Calculated properties

Formula; Space group; System; measured; Method; Result
Ti3Bi4O12; C2/m, #12; +1.6% biaxial strain in the (001) plane; unstrained Ti3Bi4O12 (orthorhombic, Aea2): density = 7.85 g/cm³; DFT (PBE); "lattice constant a 5.637 Å; lattice constant b 5.536 Å; lattice constant c 16.80 Å; density 7.460 g/cm³; mean distance to the nearest neighbour 2.001 Å; shortest distance from O to its first shell of neighbours 1.787 Å"
cubic AlGdO3; -; -; AlGdO3 (perovskite, Pnma): density = 7.44 g/cm³ (from unit-cell volume); DFT (PBE); "lattice constant a 3.737 Å; density 7.389 g/cm³; mean distance to the nearest neighbour 2.023 Å"
In3NPAs; P3m1, #156; -; -; DFT (PBEsol); "lattice constant a 3.981 Å; lattice constant c 9.942 Å; density 5.651 g/cm³; mean distance to the nearest neighbour 2.368 Å"
CdMnSe2; R-3m; -2.4% biaxial strain in the (0001) plane; -; DFT (PBEsol); "lattice constant a 3.770 Å; lattice constant c 19.65 Å; density 6.702 g/cm³; mean distance to the nearest neighbour 2.683 Å; shortest distance from Cd to its first shell of neighbours 2.812 Å; longest distance from Cd to its first shell of neighbours 2.812 Å"
ordered PbHf0.5Ti0.5O3; P4mm, #99; -; -; DFT (PBE); "lattice constant a 4.029 Å; lattice constant c 8.514 Å; density 8.853 g/cm³; mean distance to the nearest neighbour 2.078 Å; shortest distance from Hf to its first shell of neighbours 1.959 Å; longest distance from Hf to its first shell of neighbours 2.059 Å"
PtScMgSi; P63mc, #186; -; -; DFT (PBEsol); "lattice constant a 4.306 Å; lattice constant c 8.622 Å; density 7.015 g/cm³; mean distance to the nearest neighbour 2.653 Å; shortest distance from Pt to its first shell of neighbours 2.486 Å; longest distance from Pt to its first shell of neighbours 2.486 Å"
ordered Ta0.5Nb0.5W; P2/m, #10; -1.5% uniaxial strain along [010]; -; DFT (PBE); "lattice constant a 2.827 Å; lattice constant b 4.502 Å; lattice constant c 5.393 Å; density 15.74 g/cm³; mean distance to the nearest neighbour 2.774 Å; shortest distance from Ta to its first shell of neighbours 2.779 Å"
ordered TaAs0.5P0.5; Imm2, #44; -; -; DFT (PBE); "lattice constant a 3.378 Å; lattice constant b 3.418 Å; lattice constant c 11.59 Å; density 11.61 g/cm³; mean distance to the nearest neighbour 2.559 Å; shortest distance from As to its first shell of neighbours 2.610 Å"